Ti5V3Si8 in Cmmm, +3% uniaxial strain along [001], other dimensions held
functional: DFT-LDA
near-Fermi-level density of states (DOS, window half-width ≈ 0.4 eV): 0.768 states/eV per atom